Calculated properties

compound, system, method, electron affinity [eV]
Pb2SeTe, 2D form, HSE06, 3.29